Within r2SCAN+rVV10, a superlattice built from repeated rutile TiO₂/GeO₂ (001) bilayers (alternating 2 and 1 cation planes, zero stress) (remark: not checked against measurements) is found to have a reaction energy for formation from 0.667 TiO₂ (rutile) + 0.333 GeO₂ (rutile) of 73.0 meV per formula unit.